Calculated properties

## Q³ α-cristobalite SiO₂(101) surface (4.9 SiOH nm⁻²), band of the Si-O stretch of OH bonded to Si (one mode per cell) at the reacting site after the step O-HfCl3* + H2S → O-HfCl2(SH)* + HCl (earlier: HfCl4 binds at O-H and loses Cl as HCl), slab model with a cell area of 1.6 nm²
DFT (PBEsol) results
remark: such values missed their lab check in r2SCAN+rVV10; the product may have lower forms
harmonic vibrational wavenumber ν̃: 935 cm⁻¹

## m-HfO₂, Nb-for-Hf substitution adjacent to an O vacancy (Nb_Hf–V_O), charge -3, spin 1, on the O site with 3 Hf at a mean 2.08 Å, about C1 symmetry, nucleus: O with 2 Hf at 1.98 to 2.05 Å and 1 Nb at 2.17 Å, 2.17 Å from the atom with the most spin
r2SCAN on HSE06 geometries results
remark: the ground state is unsure; in a test radical the isotropic part was over 25% off the all-electron value
isotropic ¹⁷O HFCC: -0.11 MHz
axial component of the ¹⁷O hyperfine tensor, (A∥ − A_iso)/2: 0.83 MHz